As measured, undoped BaSi2 (orthorhombic, BaSi2 type, Pnma) has a band gap of 1.3 eV (300 K, indirect; one of two listed values).
Task: estimate the HISS result for Mg substituting for Si (site 2 of 3) in orthorhombic BaSi2 in Pnma (1 in 16).
Answer: calculated widest gap near the Fermi level 0.923 eV and calculated gap between filled and empty levels 0.923 eV

Task: estimate the DFT (r2SCAN) result for Se replacing S in CuIn₂AsS₂ in I4̄m2 (substitution level 1/10).
Answer: substitution energy 0.1 eV

Task: estimate the mBEEF result for In₃TeSeS₂ in P1̄.
Answer: density of states within about 0.4 eV of the Fermi level 0.204 states/eV per atom

Task: estimate the HISS result for TiNbCN in I41md.
Answer: density of states within about 0.4 eV of the Fermi level 0.246 states/eV per atom

Q: What does DFT (r2SCAN) give for TlIn₅S₆ in P2₁/m?
A: The calculated widest gap near the Fermi level is 1.349 eV and the calculated gap between filled and empty levels is 1.349 eV.

Q: What does r2SCAN+rVV10 give for Pb substituting for Sr in tetragonal SrTiO3 in I4/mcm (1 in 8)?
A: The substitution energy is 4.7 eV.

Q: What does DFT (r2SCAN) give for H substituting for N in CrN in I4/mmm (1 in 16)?
A: The density of states within about 0.4 eV of the Fermi level is 0.117 states/eV per atom, the net spin moment of the cell is 0.000 μB and the largest spin moment on one atom is 2.365 μB.

Task: estimate the mBEEF result for Hg replacing Al (3-fold site) in LaRhAl₅ in P4/mmm (substitution level 1/20) (remark: doubtful: it includes the strain energy of another functional's geometry).
Answer: substitution energy 0.7 eV

Q: What does hybrid DFT (HSE06) give for a Fe₂Co₃Ga(101̄0) slab in P3̄m1 (3.4 Å thin film)?
A: The work function is 4.0 eV.

Q: What does DFT (r2SCAN) give for a neutral Ru antisite on the P site in YbRu₂P₂ in I4/mmm (25-atom host supercell) (remark: doubtful: the average over energy may be far from the value at the Fermi level itself, and can even change the other way)?
A: The density of states within about 0.4 eV of the Fermi level is 2.009 states/eV per atom.

Q: What does r2SCAN+D3(BJ) give for Al substituting for Zn in KZnSb in P-6m2 (1 in 8)?
A: The substitution energy is 0.9 eV.

Q: What does hybrid DFT (HSE06) give for a Ti₂Ta₂C₃(001) slab in C2/m (15.5 Å thin film)?
A: The density of states within about 0.2 eV of the Fermi level is 0.350 states/eV per atom.

Q: What does DFT (r2SCAN) give for Mg replacing Ag (5-fold site) in Ag₂Cr₂O₇ in P1̄ (substitution level 1/8)?
A: The net spin moment of the cell is 1 μB and the largest spin moment on one atom is 0.713 μB.

Q: What does DFT (r2SCAN) give for Se replacing C (site 2 of 2) in AgC₂N₃ in Pnma (substitution level 1/16)?
A: The substitution energy is 2.2 eV.

Q: What does optB88-vdW give for Ir substituting for Pt (next to 3 Pt and 3 Te) in mitrofanovite Pt3Te4 in R-3m (1 in 12)?
A: The density of states within about 0.4 eV of the Fermi level is 0.352 states/eV per atom.

Task: estimate the mBEEF result for CaPt₂O₄ in P4₂/mmc.
Answer: density of states within about 0.4 eV of the Fermi level 0.614 states/eV per atom